Computed values

Boltzmann equation in r2SCAN+U run on AgCrO4 [P-1] (remark: without scattering by spins) finished: κ_L,max/κ_L,min at 300 K from the r²SCAN+U phonon BTE = 4.26, minimum over directions of the lattice thermal conductivity κ_l at 300 K from Boltzmann transport using r2SCAN with a Hubbard U correction = 0.85 W/(m K), average κ_lat (r2SCAN+U, 300 K) = 2.36 W/(m K)
Boltzmann equation in r2SCAN+U run on calcium tantalum vanadium oxide (CaTa4VO12) [P1, no. 1] (remark: without scattering by spins) finished: κ_L,max/κ_L,min at 300 K from the r²SCAN+U phonon BTE = 1.58, minimum over directions of the lattice thermal conductivity κ_l at 300 K from Boltzmann transport using r2SCAN with a Hubbard U correction = 2.83 W/(m K), κ_l,avg (300 K, phonon BTE, r2SCAN+U) = 3.67 W/(m K)
Boltzmann equation in r2SCAN+U run on wolframite-type MnMoO4 [P2/c] (remark: without scattering by spins) finished: κ_L,max/κ_L,min at 300 K from the r²SCAN+U phonon BTE = 2.60, minimum over directions of the lattice thermal conductivity κ_l at 300 K from Boltzmann transport using r2SCAN with a Hubbard U correction = 2.73 W/(m K), κ_l,avg (300 K, phonon BTE, r2SCAN+U) = 4.77 W/(m K), average lattice thermal conductivity at 300 K for a grain size of 20 nm (r2SCAN+U) = 2.9 W/(m K)
Boltzmann equation in r2SCAN+U run on RaCu2O3 [Cmmm] (remark: without scattering by spins) finished: κ_L,max/κ_L,min at 300 K from the r²SCAN+U phonon BTE = 2.37, minimum over directions of the lattice thermal conductivity κ_l at 300 K from Boltzmann transport using r2SCAN with a Hubbard U correction = 3.38 W/(m K), average κ_lat (r2SCAN+U, 300 K) = 6.00 W/(m K)
Boltzmann equation in r2SCAN+U run on nickel oxide (Ni3O4) [Cmmm, no. 65] (remark: without scattering by spins) finished: κ_L,max/κ_L,min at 300 K from the r²SCAN+U phonon BTE = 2.04, minimum over directions of the lattice thermal conductivity κ_l at 300 K from Boltzmann transport using r2SCAN with a Hubbard U correction = 17.40 W/(m K), κ_l,avg (300 K, phonon BTE, r2SCAN+U) = 23.74 W/(m K)
Boltzmann equation in r2SCAN+U run on cadmium manganese oxide (Cd6MnO8) [Fm-3m, no. 225] (remark: without scattering by spins) finished: κ_L,max/κ_L,min at 300 K from the r²SCAN+U phonon BTE = 1.00, minimum over directions of the lattice thermal conductivity κ_l at 300 K from Boltzmann transport using r2SCAN with a Hubbard U correction = 5.03 W/(m K), average κ_lat (r2SCAN+U, 300 K) = 5.03 W/(m K)
Boltzmann equation in r2SCAN+U run on beta-nickelous oxalate (remark: without scattering by spins) finished: κ_L,max/κ_L,min at 300 K from the r²SCAN+U phonon BTE = 2.59, smallest principal value of the r2SCAN+U lattice thermal conductivity tensor at 300 K = 5.07 W/(m K), κ_l,avg (300 K, phonon BTE, r2SCAN+U) = 8.06 W/(m K)
Boltzmann equation in r2SCAN+U run on sodium molybdenum oxide (Na3MoO4) [Pmn21, no. 31] (remark: without scattering by spins) finished: κ_L,max/κ_L,min at 300 K from the r²SCAN+U phonon BTE = 1.45, minimum over directions of the lattice thermal conductivity κ_l at 300 K from Boltzmann transport using r2SCAN with a Hubbard U correction = 2.64 W/(m K), average κ_lat (r2SCAN+U, 300 K) = 3.37 W/(m K)